[r2SCAN+U] BaLuFe4O7 in P21: electron effective mass along b = 8.9 mₑ, electron effective mass along a direction 9° from [101̄] = 38 mₑ
[r2SCAN+rVV10] SnIrSe4 in C2/m: interband imaginary permittivity ε″ at 0.5 eV = 26, interband imaginary permittivity ε″ at 0.75 eV = 14, interband imaginary permittivity ε″ at 1 eV = 9.2, interband imaginary permittivity ε″ at 1.25 eV = 4.0, interband imaginary permittivity ε″ at 1.5 eV = 2.7, interband imaginary permittivity ε″ at 2 eV = 3.5